DFT results

formula; symmetry; case; functional; remark; E_surf [J/m²]
Sc2S3 (100) surface; Fddd; t_film = 3.7 Å; GAM; -; 0.61
NiPt2Fe2Mn (110) surface; P4/mmm; t_film = 3.8 Å; vdW-DF2; "not the ground state; doubtful: it includes the strain energy of another functional's geometry"; 1.43